Simulation summary

We ran r2SCAN+rVV10 on Bi(0001) on TiO<sub>2</sub>(101) (anatase structure) and found that its spacing is 2.43 Å. We ran HSE06 + SOC on the In<sub>0.8125</sub>Al<sub>0.1875</sub>P<sub>0.875</sub>Sb<sub>0.125</sub>/InP interface, strained to InP (110) and found that its electron barrier from the first layer into the second is -0.127 eV, its hole barrier from the first layer into the second is 0.212 eV, its calculated first layer's gap is 1.300 eV and its calculated second layer's gap is 1.384 eV. When Pt(001) on YTaO<sub>4</sub>(010) (M′-fergusonite type) is calculated with r2SCAN+rVV10 (remark: this method failed a lab check: a work of adhesion's change between two substrates), the work of separation is 0.85 J/m², the work of adhesion (at most twice the metal's surface energy) is 0.85 J/m² and the contact angle is 131 degrees. In experiments on Al on GaN, the Schottky barrier for electrons is 0.8 eV (n-type, chemically cleaned, air-exposed, SXPS) and the Schottky barrier for holes is 2.5 eV (chemically cleaned, air-exposed surface, SXPS). When Al on GaN(000-1) is calculated with r2SCAN with HSE06 band edges (remark: this method failed its lab check), the electron barrier is 0.52 eV and the hole barrier is 2.63 eV. When SrHfO<sub>3</sub>(001) deposited on FeCo(110) is calculated with r2SCAN+rVV10 (remark: an idealized interface; this method failed its lab check), the inverse interface capacitance with relaxed ions is -0.4 m²/F and the added equivalent oxide thickness with relaxed ions is -0.1 Å. We ran r2SCAN with HSE06 band edges on C49-TiSi2 on InAs(110) (remark: this method failed a lab check: a barrier's change between two contacts on one III–V crystal; this method failed a lab check: a barrier's change between two nitrides or other such compounds on Si or Ge) and found that its electron barrier is -0.38 eV and its hole barrier is 0.63 eV. When a Si<sub>0.9</sub>Ta<sub>0.1</sub>O<sub>1.25</sub>N<sub>0.53</sub>/4H-SiC gate stack is calculated with dielectric-dependent PBE0 (remark: a learned potential made the glass), the calculated insulator gap is 6.522 eV. We ran r2SCAN+rVV10 on Ni<sub>3</sub>S<sub>2</sub>(10-11) deposited on Nb<sub>2</sub>C(011) and found that its work of separation is 3.29 J/m², its shortest distance across is 1.92 Å and its contact potential is 0.83 eV. We ran HSE06 + SOC on the Al0.125In0.875Sb/Ga0.125In0.875Sb interface, strained to Al0.125In0.875Sb (110) (remark: a layer has next to no gap) and found that its electron barrier from the first layer into the second is -0.207 eV, its hole barrier from the first layer into the second is -0.059 eV, its calculated first layer's gap is 0.303 eV and its calculated second layer's gap is 0.037 eV. We ran r2SCAN on PtSn2 on 3C-SiC(110) and found that its interface energy is 1.99 J/m². When CoAl(110) on Al2SiO5(101) (andalusite structure) is calculated with r2SCAN+rVV10 (remark: this method failed its lab check), the work of separation is 0.97 J/m², the work of adhesion (at most twice the metal's surface energy) is 0.97 J/m² and the contact angle is 130 degrees. When TiAl<sub>3</sub>(112) deposited on ZnO(11-20) is calculated with r2SCAN+rVV10, the shortest distance across is 1.85 Å and the interface dipole is -0.37 eV. We ran r2SCAN+rVV10 on AlF<sub>3</sub>(01-12) deposited on Li<sub>2</sub>ZrF<sub>6</sub>(10-10) and found that its work of separation is 0.95 J/m², its shortest distance across is 1.82 Å and its interface dipole is 2.03 eV. When Ga-for-Si substitution at the Ag/Si interface, Ag(111) on Si(111) (1.95×10¹⁴ atoms/cm²) is calculated with HSE06 (remark: another sort of site lies lower; an idealized interface; the same calculation in r2SCAN failed its lab check), the segregation energy (from the interior of Si) is -0.67 eV and the shift of the electron barrier (doped less clean) is -0.04 eV. When the SrCN<sub>2</sub>(11-20)/ZnCN<sub>2</sub>(110) heterointerface is calculated with r2SCAN+rVV10 with HSE06 band edges, the valence offset (film less substrate) is 0.63 eV and the conduction offset (film less substrate) is 0.12 eV. When HfC on top of GaN(000-1) is calculated with r2SCAN with HSE06 band edges (remark: this method failed its lab check), the electron barrier is 2.45 eV and the hole barrier is 0.70 eV. We ran HSE06 on Sn in place of Si at the interface of Ti5Si3(0001) on Si(111) (1.95×10¹⁴ per cm²) (remark: another sort of site lies lower; a lone dopant may differ; an idealized interface; the same calculation in r2SCAN failed its lab check) and found that its shift of the electron barrier (doped less clean) is -0.16 eV. When Rh<sub>2</sub>Sb on top of InP(100) is calculated with r2SCAN, the interface energy is 0.26 J/m². When Ni<sub>3</sub>Si on top of GaN(000-1) is calculated with r2SCAN, the interface energy is 1.70 J/m². We ran r2SCAN+rVV10 on Y(0001) on TiSi<sub>2</sub>(001) (C54 structure) (remark: this method failed its lab check) and found that its work of separation is 2.95 J/m², its work of adhesion (at most twice the metal's surface energy) is 2.42 J/m² and its contact angle is 0 degrees. We ran r2SCAN+rVV10 with HSE06 band edges on the GdGaO<sub>3</sub>(110)/Cs<sub>2</sub>O(0001) heterointerface (remark: 4f levels left out) and found that its valence offset (film less substrate) is -3.92 eV and its conduction offset (film less substrate) is -0.36 eV. When Bi(0001) deposited on ZnGeP<sub>2</sub>(110) is calculated with r2SCAN+rVV10 (remark: this method failed a lab check: work of separation), the work of separation is 0.47 J/m². When the Bi<sub>2</sub>S<sub>3</sub>(100)/SrBr<sub>2</sub>(001) heterointerface is calculated with r2SCAN+rVV10 with HSE06 band edges, the valence offset (film less substrate) is 0.78 eV. When Pm-3m PbTiO3(100) on P63/mmc GaSe(0001) is calculated with r2SCAN+rVV10, the work of separation is 0.33 J/m², the shortest distance across is 3.15 Å and the interface dipole is 0.12 eV. We ran r2SCAN+rVV10 on ScAl<sub>3</sub>(111) deposited on GeSe(100) (remark: this method failed a lab check: work of separation) and found that its work of separation is 0.85 J/m². When MgPd(110) deposited on Mg<sub>3</sub>P<sub>2</sub>(110) is calculated with r2SCAN+rVV10, the shortest distance across is 2.58 Å and the interface dipole is 0.23 eV. When NiSi<sub>2</sub> on top of 6H-SiC(000-1) is calculated with r2SCAN, the interface energy is 1.59 J/m². We ran r2SCAN+rVV10 on Pnma SrZnO2(101) on P63mc CdS(10-10) and found that its work of separation is 0.82 J/m², its shortest distance across is 2.20 Å and its interface dipole is -2.05 eV. When P63mc MgTe(10-10) on R-3m Bi2Te3(0001) is calculated with r2SCAN+rVV10, the work of separation is 0.31 J/m², the shortest distance across is 3.03 Å and the interface dipole is 0.69 eV. We ran a dielectric-dependent hybrid + SOC on the SrZrO3/PbHf0.75Zr0.25O3 interface, strained to PbHf0.75Zr0.25O3 (001) (remark: this method failed a lab check: barrier for electrons) and found that its electron barrier from the first layer into the second is -1.153 eV. When the RuSi(110)/trigonal Si<sub>3</sub>N<sub>4</sub>(10-10) heterointerface is calculated with r2SCAN+rVV10 with HSE06 band edges, the valence offset (film less substrate) is 2.16 eV and the conduction offset (film less substrate) is -3.28 eV. When Mo(110) on Ta2O5(100) (B-type pentoxide structure) is calculated with r2SCAN+rVV10 (remark: this method failed a lab check: a work of adhesion's change between two substrates), the work of separation is 1.91 J/m², the work of adhesion (at most twice the metal's surface energy) is 1.91 J/m² and the contact angle is 116 degrees.